Calculated properties

## monoclinic InAg2AuO2 (P2_1/m)
SevenNet-0 (machine-learned potential) results
formation energy: -0.27 eV atom⁻¹

## tetragonal SrPbZrHfO6 (I-4)
PBEsol results
formation energy: -2.99 eV atom⁻¹

## TaAl (R-3m)
PBE results
formation energy: -0.07 eV atom⁻¹
experiment: TaAl (phase not stated): formation enthalpy -19.2 kcal/mol (298 K)

## monoclinic In2Ga4Se3S3 (Cm)
PET-OMAD-S+D3(BJ) (machine-learned potential) results
formation energy: -0.57 eV atom⁻¹

## monoclinic Sb4Se3Te3 (Pm)
r²SCAN+D3(BJ) results
formation energy: -0.18 eV atom⁻¹

## GaAl2As3 (Imm2)
PW91 results
remark: doubtful: it includes the strain energy of another functional's geometry
formation energy: -0.48 eV atom⁻¹

## orthorhombic MgZnO2 (Pmc2_1)
MACE-MPA-0+D3(BJ) (machine-learned potential) results
formation energy: -2.22 eV atom⁻¹

## hexagonal NiCu9 (P-6m2)
PET-OMat-S (machine-learned potential) results
formation energy: 0.01 eV atom⁻¹

## orthorhombic TiVSi4 (Amm2)
PBE results
formation energy: -0.42 eV atom⁻¹

## tetragonal V2CO2 (I-4m2)
LDA results
remark: doubtful: it includes the strain energy of another functional's geometry
formation energy: -1.41 eV atom⁻¹

## monoclinic Ge2STe (Cm)
PBE results
formation energy: -0.14 eV atom⁻¹

## Al3GaSbAs3 (R3m)
MACE-MPA-0+D3(BJ) (machine-learned potential) results
formation energy: -0.30 eV atom⁻¹

## tetragonal Pb5S4Se (I4/mmm)
LDA results
formation energy: -0.60 eV atom⁻¹

## GaP
PBEsol results
remark: doubtful: it includes the strain energy of another functional's geometry
formation energy: -0.40 eV atom⁻¹
experiment: formation enthalpy -102.5 kJ/mol (zincblende, 300 K)

## Hf2CO (R-3m)
LAK results
remark: doubtful: it includes the strain energy of another functional's geometry
formation energy: -1.87 eV atom⁻¹

## trigonal AuCuSn2 (P-3m1)
optB86b-vdW results
remark: doubtful: it includes the strain energy of another functional's geometry
formation energy: -0.13 eV atom⁻¹

## monoclinic In4GaSb2As3 (Cm)
PBEsol results
formation energy: -0.14 eV atom⁻¹

## PtAgCu2 (Pmm2)
r2SCAN results
formation energy: -0.02 eV atom⁻¹

## rhombohedral Ga2O3 (R-3)
PBEsol results
formation energy: -1.86 eV atom⁻¹
experiment: Ga2O3 (monoclinic, C2/m): formation enthalpy -1089.1 kJ/mol (298 K)

## MgZn3Si4O12 (C2)
PBE+D3(BJ) results
remark: doubtful: it includes the strain energy of another functional's geometry
formation energy: -2.37 eV atom⁻¹

## hexagonal Na3Bi (P63/mmc)
PBE results
remark: doubtful: it includes the strain energy of another functional's geometry
formation energy: -0.39 eV atom⁻¹
experiment: formation enthalpy -191 kJ/mol, or -0.494 eV/atom

## cubic TaTi3 (Fm-3m)
r2SCAN results
formation energy: 0.09 eV atom⁻¹

## tetragonal Zn5Se4Te (I-4m2)
PBE results
formation energy: -0.64 eV atom⁻¹

## hexagonal Cs2GeCS (P-6m2)
PBE+D3(BJ) results
remark: doubtful: it includes the strain energy of another functional's geometry
formation energy: 0.33 eV atom⁻¹